{"formula": "surface-fluorinated (-111)-oriented monoclinic HfO2 (fluorine areal density 18.3 nm⁻²)", "case": "surface Hf atom (bonded to 4 F and 4 O; 2.2 Å below the adsorbate-free surface's top heavy atom) beside intact adsorbed H2S, coverage 0.76 per nm²", "xc": "HSE06 ΔSCF on r²SCAN+rVV10 geometries", "remark": "its lab check passed, but had no case like this; the surface is metastable, as it has a lower form; a bond of the surface opens; less sure for a transition metal in a compound", "EB(Hf 4f7/2) − EB(substrate Hf 4f7/2) [eV]": 1.03}